DFT results

the reaction H2* → 2 H* on Ru(0001) precovered with 1.3 (EtCp) per nm², 1.59 nm² cell by r2SCAN+rVV10//rev-vdW-DF2 (remark: the same calculation in rev-vdW-DF2 missed its lab check on clean surfaces' barriers) -> reverse reaction barrier with respect to separately adsorbed products 0.79 eV, apparent activation energy relative to the gas-phase reactant -0.64 eV
Co on W's site in free-standing monolayer 2H-WSe2 by hybrid DFT (HSE06) (remark: a charge is only barely stable) -> stable charge state, max. 1 e, minimum stable charge state -2 e